First-principles data

When the initial uptake of (1-ethyl-1,4-cyclohexadiene)(ethylbenzene)ruthenium with no inhibitor on a-WO₃ vs. a-SiO₂ substrate pair (the former modeling W native oxide with 4.1 OH/nm², the latter with 4.1 OH/nm²) (precursor at 10 Pa) is calculated with transition-state theory on HSE06-D3(BJ)//r²SCAN+rVV10 (no better than guessing on published processes) (remark: r2SCAN+rVV10 missed its lab check on sticking probabilities; first steps on ideal surfaces, not a film's selectivity; one patch of a glass that a learned potential made; the limits are for a further step that takes 1 s or no time; the reference surface relaxed to a lower form; the slab has a lower form; this approach missed its lab check on selectivity; uptake on SiO2 is rough; uptake on oxidised W is rough), the lower-bound estimate of the decadic logarithm of the uptake-rate ratio of oxidised W to SiO₂ at 150 °C is -3.5, the lower-bound estimate of the decadic logarithm of the uptake-rate ratio of oxidised W to SiO₂ at 250 °C is -6.2, the lower-bound estimate of the decadic logarithm of the uptake-rate ratio of oxidised W to SiO₂ at 350 °C is -6.2, the log10 of the oxidized-W/SiO₂ uptake rate ratio, upper limit, at 150 °C is 4.9, the log10 of the oxidized-W/SiO₂ uptake rate ratio, upper limit, at 250 °C is 7.1 and the log10 of the oxidized-W/SiO₂ uptake rate ratio, upper limit, at 350 °C is 7.3.